crystal & symmetry & functional & remark & result \\
\hline
magnesium indium telluride & I4/m & DFT (PBEsol) & - & m$_{h}$* (harmonic average over directions) 0.482 m_0; Voigt–Reuss–Hill shear modulus 11.82 GPa; modulus of elasticity (Hill average) 29.17 GPa; C11 28.52 GPa; C12 9.67 GPa \\
Sc$_{3}$In$_{2}$GaN$_{6}$ & P3m1 & rev-vdW-DF2 & - & m$_{h}$* (harmonic average over directions) 0.679 m_0 \\
SnHf$_{2}$SiO$_{8}$ & C2/m & DFT (PBEsol) & - & m$_{h}$* (harmonic average over directions) 1.957 m_0; Voigt–Reuss–Hill shear modulus 112.6 GPa; modulus of elasticity (Hill average) 288.2 GPa; Poisson's ratio (Hill) 0.280; v$_{L}$ (polycrystal) 6.861 km/s \\
CsAsTe$_{2}$ & R3m & DFT (PBEsol) & doubtful: two programs disagree under PBEsol & m$_{h}$* (harmonic average over directions) 0.891 m_0 \\
HfTi$_{2}$C$_{3}$ & P3m1 & WC & doubtful & m$_{h}$* (harmonic average over directions) 0.857 m_0 \\
Mg$_{2}$Cd$_{2}$ZnTe$_{5}$ & R3m & DFT (PBEsol) & - & m$_{h}$* (harmonic average over directions) 0.245 m_0; Voigt–Reuss–Hill shear modulus 13.97 GPa; modulus of elasticity (Hill average) 37.57 GPa; C11 62.36 GPa; C12 30.51 GPa \\
Sc$_{2}$Ga$_{2}$AlN$_{5}$ & R3m & DFT (r2SCAN) & - & m$_{h}$* (harmonic average over directions) 0.685 m_0 \\
Ba$_{2}$BiNbO$_{6}$ & C2/m & DFT (r2SCAN) & doubtful & m$_{h}$* (harmonic average over directions) 0.390 m_0 \\
Sc$_{2}$AlGaN$_{4}$ & R3m & DFT (r2SCAN) & - & m$_{h}$* (harmonic average over directions) 0.681 m_0 \\
Sr$_{2}$TeBr$_{2}$ & R-3m & rev-vdW-DF2 & - & m$_{h}$* (harmonic average over directions) 0.677 m_0; Voigt–Reuss–Hill shear modulus 9.80 GPa; modulus of elasticity (Hill average) 24.78 GPa; C11 42.87 GPa; C12 12.20 GPa \\
NaLiZnTe$_{2}$ & P3m1 & optB86b-vdW & - & m$_{h}$* (harmonic average over directions) 0.373 m_0 \\
KRbSiF$_{2}$Cl$_{4}$ & Cm & DFT (PBEsol) & doubtful & m$_{h}$* (harmonic average over directions) 1.494 m_0 \\